Computed values

a free-standing (101) film of 5 cation layers cut from tetragonal (P42/nmc) ZrO2, indexed on a 3.6 × 3.6 × 5.2 Å cell, with 3 NH3 taken up on each face per 45 Å² cell / r2SCAN+rVV10 (remark: not checked against measurements; it may have no barrier to the lower form; only metastable) / average Bader charge per cation in cation layer 1 from each surface, both sides averaged 2.67 e / average Bader charge per cation in cation layer 2 from each surface, both sides averaged 2.68 e / average Bader charge per cation in cation layer 3 from each surface, both sides averaged 2.68 e
unsupported 6-cation-layer (001) slab cleaved from ferroelectric o-HfO2 (Pca21), polar axis ∥ c, H2O coverage of 1 per 26 Å² cell on each face, face signs from as-cut P / r2SCAN+rVV10 (remark: not checked against measurements; the film left that phase as it relaxed, and what it became depends on the search) / mean Bader charge of the cations in cation layer 1 from the face the polarization points toward 2.62 e / mean Bader charge of the cations in cation layer 2 from the face the polarization points toward 2.64 e / mean Bader charge of the cations in cation layer 3 from the face the polarization points toward 2.65 e / mean Bader charge of the cations in cation layer 4 from the face the polarization points toward 2.65 e / mean Bader charge of the cations in cation layer 5 from the face the polarization points toward 2.64 e / mean Bader charge of the cations in cation layer 6 from the face the polarization points toward 2.62 e
a free-standing (101) film of 5 cation layers cut from tetragonal (P42/nmc) Hf0.5Zr0.5O2, indexed on a 3.6 × 3.6 × 5.2 Å cell, Hf and Zr in alternate planes, with 4 × (O replaced by NH) on each face per 45 Å² cell / r2SCAN+rVV10 (remark: not checked against measurements; sensitive to the arrangement of H) / average Bader charge per cation in cation layer 1 from the higher-E_vac surface 2.59 e / average Bader charge per cation in cation layer 2 from the higher-E_vac surface 2.69 e / average Bader charge per cation in cation layer 3 from the higher-E_vac surface 2.68 e / average Bader charge per cation in cation layer 4 from the higher-E_vac surface 2.63 e / average Bader charge per cation in cation layer 5 from the higher-E_vac surface 2.55 e